Calculated properties

Pb4Zr2TiSnO12 (I4mm, no. 107) by PBE0 (remark: doubtful: it includes the strain energy of another functional's geometry) → energy relative to the composition-weighted average of Pb2ZrTiO6 and Pb2ZrSnO6 in their P4mm forms 0.366 meV/atom